We ran r2SCAN+SOC on W2Mo2GeSi7 (P4mm) and found that its volume per atom is 14 A^3/atom.
We ran r2SCAN on hexagonal WPt₅ (#189) (under uniaxial strain of +3% in the [1-100] direction) and found that its volume per atom is 15 A^3/atom.
We ran HSE06 on hexagonal NaCaLuH₆ (#174) (at p = 5 GPa) and found that its volume per atom is 10 A^3/atom.
We ran HSE06 on tetragonal Si₃C₂Ge (#119) (ε_biax = +3% in the (100) plane) and found that its volume per atom is 14 A^3/atom.